With r²SCAN+rVV10, we obtain for orthorhombic Mo3 O8 Pb1 in Immm, No. 71 a density of states within about 0.4 eV of the Fermi energy of 0.274 states/eV per atom, a spin polarization around the Fermi energy of 80.96 % and a maximum atom-resolved spin moment of 1.532 μB.
With r²SCAN-L, we obtain for KRbLiHgF6 in P42/mmc a density of states within about 0.4 eV of the Fermi energy of 0.457 states/eV per atom.
With PBEsol, we obtain for CuCr2S4 in I41/amd a density of states within about 0.4 eV of the Fermi energy of 0.433 states/eV per atom, a spin polarization around the Fermi energy of 80.10 % and a maximum atom-resolved spin moment of 2.627 μB.
Calculations on hexagonal As4 Co6 Mg1 in P-6m2, No. 187 with BEEF-vdW yield a density of states within about 0.4 eV of the Fermi energy of 0.732 states/eV per atom.
With PBEsol, we obtain for cubic Mn1 Ni2 Sb1 in Pm-3m, No. 221 a density of states within about 0.4 eV of the Fermi energy of 0.583 states/eV per atom, a spin polarization around the Fermi energy of -1.68 %, a maximum atom-resolved spin moment of 3.404 μB and a ΔE relative to the Fm-3m configuration of 122.1 meV per atom.
Calculations on trigonal S7 Te1 V1 W3 in P3m1, No. 156 (collinear AFM, moments changing sign from one (10-10) plane to the next) with r²SCAN+D3(BJ) yield a density of states within about 0.4 eV of the Fermi energy of 0.177 states/eV per atom and a maximum atom-resolved spin moment of 0.473 μB.
With TM, we obtain for Ta5VPt2 in P-4m2 (spins ferromagnetic) a density of states within about 0.4 eV of the Fermi energy of 0.981 states/eV per atom, a spin polarization around the Fermi energy of 7.51 % and a maximum atom-resolved spin moment of 0.656 μB.
Calculations on L12 LaPd3 in Pm-3m, No. 221 with HSE06 yield a density of states within about 0.4 eV of the Fermi energy of 0.203 states/eV per atom.
With PBEsol, we obtain for hexagonal Bi2 Ge1 Zr6 in P-6, No. 174 a density of states within about 0.4 eV of the Fermi energy of 0.746 states/eV per atom and an energy per atom referenced to the P-62m-ordered phase with 50% unlike pairs of 95.44 meV per atom.
Calculations on orthorhombic Cu1 Ni3 Pt6 Ru6 in Fmm2, No. 42 (same cell size and shape as Ru6Co6CuNi3) with PBEsol yield a density of states within about 0.4 eV of the Fermi energy of 1.075 states/eV per atom.
With PBEsol, we obtain for orthorhombic Ni1 O4 Zn2 in Imma, No. 74 (remark: doubtful: the average over energy may be far from the value at the Fermi level itself, and can even change the other way) a density of states within about 0.4 eV of the Fermi energy of 0.379 states/eV per atom.
Calculations on PuRuB4 in Cmmm (+1% uniaxial strain along [010]) with HSE06 (remark: not the ground state) yield a density of states within about 0.4 eV of the Fermi energy of 0.121 states/eV per atom, a spin polarization around the Fermi energy of 23.45 % and a maximum atom-resolved spin moment of 4.419 μB.
With PBEsol, we obtain for monoclinic As1 Bi3 Sb2 Y6 in C2, No. 5 (uniaxial strain ∥ [100]: +3%) a density of states within about 0.4 eV of the Fermi energy of 0.187 states/eV per atom, a strain-induced change in total energy of 5.344 meV per atom and a σ (uniaxial, tension positive) of 2.143 GPa.
Calculations on TiNbSi4 in C2/m (-1.5% biaxial strain in the (001) plane) with MGGAC yield a density of states within about 0.4 eV of the Fermi energy of 0.362 states/eV per atom.
With r2SCAN, we obtain for tetragonal Fe1 Ni9 Ti2 in P4/mmm, No. 123 a density of states within about 0.4 eV of the Fermi energy of 0.419 states/eV per atom, a spin polarization around the Fermi energy of -42.91 %, a shear modulus (VRH average) of 109.0 GPa, a Hill Young's modulus EH of 279.3 GPa, a stiffness matrix element C11 of 310.2 GPa and a stiffness matrix element C12 of 164.0 GPa.
Calculations on Fe2Co2Pd4As3P in Fmm2 (+3.6% shear strain between [010] and [001]) with r2SCAN yield a density of states within about 0.4 eV of the Fermi energy of 0.737 states/eV per atom, a strain-induced change in total energy of 1.466 meV per atom and a shearing stress (τ) of 1.016 GPa.